crystal & symmetry & method & result \\
\hline
Au1 Ni1 Sn4 & P4/mmm & MACE-MPA-0 (machine-learned potential) & elastic stiffness constant C44 9.40 GPa; ν (Hill average) 0.395 \\
Al1 As3 In4 Sb2 & R3m & PET-OMat-S (machine-learned potential) & Hill-averaged shear modulus GH 21.65 GPa; E_VRH 55.93 GPa; elastic stiffness constant C11 75.97 GPa; elastic stiffness constant C12 29.44 GPa; elastic stiffness constant C13 26.41 GPa; elastic stiffness constant C33 86.29 GPa \\